ωB97M-V/SMD//B3LYP-D4 predicts that the first transition state in the aqueous cleavage of the Si-P bond of Si(OH)3-PH2 (a cluster model of phosphorus-doped silicon) by water (3 further explicit waters, in pure water, associative path; at this point: Si-O forms) has a WBI of the Si–P bond to the leaving group of 0.90, an intrinsic atomic orbital (IAO) charge on the Si center of 1.62 e, a leaving P atom charge (IAO) of -0.19 e and a Wiberg index of the developing Si···O bond of 0.19.